Calculated properties

LiNb<sub>4</sub>O<sub>5</sub>F (space group P4/mmm, No. 123); SevenNet-l3i5 (machine-learned potential); formation energy: -2.18 eV atom⁻¹